Computed values

formula & space group & experiment & theory & bulk modulus K [GPa] \\
\hline
Ba2YCu4O8 & Cmmm & bulk modulus 120 GPa (adiabatic) & HSEsol, Reuss's bound, as under hydrostatic pressure & 118 \\
CrAs & Pnma & - & revPBE+D3 & 107 \\
C15 CaAl2 & Fd-3m & bulk modulus 47 GPa & PBE & 56 \\
CeNiC₂ & Amm2, No. 38 & - & vdW-DF-cx, Reuss's bound, as under hydrostatic pressure & 160 \\
zincblende CdSe & F4̄3m, No. 216 & CdSe (P63mc): bulk modulus 53.2 GPa (ultrasonics) & optB88-vdW & 47 \\
Ta & Im3̄m, No. 229 & bulk modulus 197 GPa (polycrystal, 293 K) & LDA & 219 \\
Ca₄LaO(BO₃)₃ & Cm, No. 8 & - & r²SCAN0 & 106 \\
AlTi₄N₃ & P6₃/mmc, No. 194 & bulk modulus 185 GPa (sound velocities) & PBE & 198 \\